According to SevenNet-0 (machine-learned potential), ordered KSn0.5Ge0.5O2 (space group C2) (remark: without LO-TO splitting) has a highest optical phonon frequency at Γ of 653 cm^-1.
According to optB88-vdW, Re2Se3Te (space group P3m1) has a ΔEf of 0.1 eV atom⁻¹.
At the MACE-MPA-0 (machine-learned potential) level, ordered Mg0.5Zn0.5SnO3 (space group R3) (remark: without LO-TO splitting) shows a highest optical phonon frequency at Γ of 596 cm^-1.
At the DFT (r2SCAN) level, Cr5Mn5Ni2O16 (space group Cm) shows a theoretical E_CBM − E_VBM over the mesh k-points only (may exceed the true Eg, taken as 0 if below 0.1 eV) of 0.00 eV.